- PbCdS2 (R-3m), (10-10) surface, 4.6 Å film: PBE+D3(BJ) ionization potential 5.16 eV
- tetragonal Sc4InN5(110) surface (I4/mmm), 9.0 Å slab: WC calculated VBM–CBM gap 0.82 eV
- triclinic Li8Se3SO16 (P1): SevenNet-0 (machine-learned potential) formation energy -1.59 eV atom⁻¹
- monoclinic Pt2SeTe3(010) surface (Cm), 6.0 Å slab: GGA-PBEsol N(E) within ~0.2 eV of EF 0.446 states/eV per atom
- ZrTiO4, (100) film, about 8 Å thick, with Se for the outermost O: PBE+U calculated minimum direct energy gap 2.867 eV
- monoclinic HfZrN2 (C2/m), C_N center (next to 3 Hf and 3 Zr), doped with 25% carbon: GGA-PBE N(E) within ~0.4 eV of EF 0.283 states/eV per atom
- GeSiO4 (I41md), (110) surface, 4.3 Å film: GGA-PBEsol calculated minimum direct energy gap 3.117 eV
- trigonal Si6CGe5 (P3m1), Va_Si^0 center (site 3 of 6), 36 atoms per supercell, pure elements as reference: PET-OMat-S (machine-learned potential) defect formation enthalpy ΔHf 2.13 eV
- hcp Co(0001) surface, 12.1 Å slab: LDA (VWN) (remark: doubtful: it includes the strain energy of another functional's geometry) surface energy per unit area 2.73 J/m^2; vs expt.: Co (β (HCP), P63/mmc): mean surface energy = 2.1 J/m²
- orthorhombic TaMoS4 (Pmmn), Se_S center (next to 1 Mo and 2 Ta), substitution level 1/16: PBE+D3(BJ) N(E) within ~0.4 eV of EF 0.433 states/eV per atom
- Ru2GaBi (P21), (001) surface, 10.1 Å film: GGA-PBE work function Φ 4.03 eV
- hexagonal CoNi3(0001) surface (P6_3/mmc), 4.0 Å slab: GGA-PBEsol magnetic moment 0.92 μB per atom